DFT results

Task: estimate the DFT-r2SCAN result for substitutional potassium (KC) in C (No. 227) (remark: this charge state isn't settled).
Answer: distance from the K atom to its nearest neighbour, C (charge +2) 1.97 Å and displacement of the K atom from the lattice site (charge +2) 0.13 Å

Task: estimate the DFT-HSE06 result for substitutional potassium on the silicon site (KSi) in 4H-SiC (site 2a, first coordination shell 4 × C, average site–C distance 1.88 Å).
Answer: distance from the K atom to its nearest neighbour, C (charge +1) 2.34 Å, displacement of the K atom from the lattice site (charge +1) 0.01 Å, distance from the K atom to its nearest neighbour, C (charge 0) 2.33 Å, displacement of the K atom from the lattice site (charge 0) 0.03 Å, distance from the K atom to its nearest neighbour, C (charge -1) 2.30 Å and displacement of the K atom from the lattice site (charge -1) 0.19 Å